HSE06 predicts that a Pt_{C} center in 3C-SiC (charge +1, 1 unpaired electron) (remark: from a small supercell, whose images affect the defect strongly) has a distance from Pt to Si (the 3 nearest Si) of 2.24 Å, a stretching force constant between Pt and Si (the 3 nearest Si) of 14.8 eV/Å², a distance from Pt to Si (the 4th nearest Si) of 2.26 Å and a stretching force constant between Pt and Si (the 4th nearest Si) of 13.6 eV/Å².